First-principles data

Calculations on CaNiZn [Imma] with DFT-r2SCAN yield a principal component of the electric field gradient at the calcium site of -0.43 ×10²¹ V/m², an EFG asymmetry (Ca) of 0.17, a Ca NQCC (absolute value) of 0.428 MHz, a maximum calcium nuclear quadrupole resonance (NQR) frequency of 0.092 MHz, a principal component of the electric field gradient at the nickel site of 2.82 ×10²¹ V/m² and an EFG asymmetry (Ni) of 0.76.
With r2SCAN+rVV10, we obtain for Er6NiI10 [P-1] an effective mass of electrons of 0.73 mₑ.
With r2SCAN+U, we obtain for CsCuRu2O8 [R-3] a Cu 3d PDOS at E_F (states/eV/Cu atom) of 0.17, a Ru 4d PDOS at E_F (states/eV/Ru atom) of 0.71 and an O 2p PDOS at E_F (states/eV/O atom) of 0.29.
With r2SCAN+rVV10, we obtain for K2BaNpTe4 [P2/m] an enthalpy of formation of -1.4 eV per atom.
With DFT-r2SCAN, we obtain for Rh3Ir5 [Pmm2] (remark: metallic, and in good metals electrons carry most of the heat) a Pugh's ratio B/G of 1.62, a longitudinal wave velocity of 5.75 km s⁻¹, a shear wave velocity of 3.35 km s⁻¹, an average sound velocity of 3.71 km s⁻¹, a θ_D of 458 K and a κ_L,min of 1.2 W/(m·K).
With DFT-r2SCAN, we obtain for ScTiRh4Al2 [P4/mmm] a shear elastic modulus of 69.4 GPa, a modulus of elasticity in tension of 186 GPa, a negative ratio of transverse to axial strain of 0.34, a density of 8.06 g/cc, a hydrostatic bulk modulus of 196 GPa and an A_U of 1.1.
With r2SCAN+U+rVV10, we obtain for BeCrSnF6 [P1] a mean atomic volume of 14 Å^3/atom.
With DFT-r2SCAN, we obtain for Nb2Pd2Pt [Immm] a principal component of the electric field gradient at the niobium site of 2.14 ×10²¹ V/m², an EFG asymmetry (Nb) of 0.54, a Nb NQCC (absolute value) of 16.6 MHz, a maximum niobium nuclear quadrupole resonance (NQR) frequency of 2.70 MHz, a principal component of the electric field gradient at the palladium site of -3.82 ×10²¹ V/m² and an EFG asymmetry (Pd) of 0.44.
Calculations on Sr2MgRh3As4 [P-4m2] with DFT-r2SCAN yield a reflectivity for light of wavelength 450 nm of 21 %, a reflectivity for light of wavelength 550 nm of 41 %, a reflectivity for light of wavelength 633 nm of 57 % and a reflectivity for light of wavelength 650 nm of 59 %.
Calculations on CrB-type YGe with DFT-r2SCAN yield a worst-axis resistivity scaling figure of merit ρ_0 × λ of 69.8 ×10⁻¹⁶ Ω m².
With DFT-r2SCAN, we obtain for Ca2TiPt4Ge3 [P-4m2] a density of states at the Fermi level with spin-orbit coupling of 0.53 per eV per atom.
With DFT-r2SCAN, we obtain for CaLaInAl [F-43m] an imaginary part of the interband dielectric function at 3 eV of 6.6 and an imaginary part of the interband dielectric function at 5 eV of 4.4.
With DFT-r2SCAN, we obtain for Hf5P6 [C2/m] an optical absorption per unit volume of a small spherical particle in water between 400 and 700 nm of 14 μm²/μm³ and an optical absorption per unit volume of a small spherical particle in water between 700 and 1350 nm of 9.9 μm²/μm³.
Calculations on TlCuTiTe3 [P2_1/m] with r2SCAN+rVV10 yield an n-type DOS effective mass of 2.3 mₑ, a conduction band effective density of states N_c at 300 K of 8.7e+19 cm^-3, an energy separation between the two lowest conduction bands of 0.04 eV, a hole effective mass m_h* of 0.53 mₑ, an effective hole mass for density of states calculations of 1.6 mₑ and a N_V (300 K) of 5.1e+19 cm^-3.
With r2SCAN+U, we obtain for MnP4O12 [C2/c] an effective mass of holes in the c direction of 2.6 mₑ.
With DFT-r2SCAN, we obtain for Mg2Hf4Zr [Cmmm] a DOS at the Fermi level of 0.81 per eV per atom.
Calculations on U2In3Sn3 [Pmmm] with DFT-r2SCAN yield a DOS at the Fermi level of 0.57 per eV per atom.
Calculations on the 57Fe Mössbauer effect in TiFeRuSi [F-43m] with DFT-r2SCAN yield a Fe isomer shift relative to α-Fe of 0.29 mm/s and a Fe quadrupole splitting of 0.00 mm/s.
Calculations on LiNpN2 [I41/amd] with DFT-r2SCAN yield a net magnetization of 0.45 T and a spin polarization at the Fermi level of 100 %.
Calculations on Hf3Ge [P4_2/n] with DFT-r2SCAN yield a C16 of -1.8 GPa.
Calculations on C16H36Ag2N4O5 [C2] with r2SCAN+rVV10 yield a bulk elastic modulus of 14 GPa.
Calculations on Ba7Pd5 [C2/m] with DFT-r2SCAN yield a nearest-neighbour bond length d(Ba–Pd) of 3.14 Å.
With DFT-r2SCAN, we obtain for RuNbO4 [I4_1md] a CIELAB lightness L* of 62, an a* value of 2, a b* value of -1 and a CIE 1976 a,b chroma of 2.
Calculations on Nb3WMo8 [Immm] with DFT-r2SCAN yield a Nb 4d PDOS at E_F (states/eV/Nb atom) of 0.46, a W 5d PDOS at E_F (states/eV/W atom) of 0.43 and a Mo 4d PDOS at E_F (states/eV/Mo atom) of 0.40.